Q: What does r²SCAN+rVV10 give for Ga2SbSe(110) surface (space group P4/mmm)?
A: The work function is 4.58 eV.

Task: estimate the r2SCAN meta-GGA result for the (0001) surface of BaCu4As2 (space group R-3m).
Answer: work function 4.02 eV

Task: estimate the r²SCAN+rVV10 result for Zr2Al3(100) surface (space group Fdd2).
Answer: work function 3.91 eV

Task: estimate the r2SCAN meta-GGA result for Sc3CoC4(112) surface (space group Immm).
Answer: work function 3.30 eV

Q: What does r2SCAN meta-GGA give for ScPdGa(210) surface (space group Pnma)?
A: The work function is 3.82 eV.

Q: What does r2SCAN meta-GGA give for PrPd3Zn2(10-11) surface (space group P6/mmm)?
A: The work function is 4.09 eV.

Q: What does r2SCAN meta-GGA give for the (100) surface of A15 W3Si (space group Pm-3n)?
A: The work function is 4.54 eV.

Q: What does DFT (PBEsol) give for Sc3AlC4(001) surface (space group Immm)?
A: The work function is 2.40 eV.

Task: estimate the r2SCAN meta-GGA result for Zr5Sn2C3(01-12) surface (space group R-3m).
Answer: work function 3.68 eV

Task: estimate the r2SCAN meta-GGA result for the (331) surface of V2ReOs (space group Fm-3m).
Answer: work function 4.48 eV

Q: What does r2SCAN meta-GGA give for L12 Ni3Ge(211) surface?
A: The work function is 4.64 eV.

Task: estimate the r2SCAN meta-GGA result for Th2NiP2(10-10) surface (space group P6_3/mmc) (spin polarisation off).
Answer: work function 3.49 eV